Formula; Symmetry; System; Theory; Binding energy of one added H atom [eV]; Volume that one added H atom takes up [Å³]; Change of the cell's net moment with one H atom added [μB]
LuRu4B4; I4_1/acd; interstitial H (H_i); DFT-r2SCAN; -0.18; 3.1; 0.00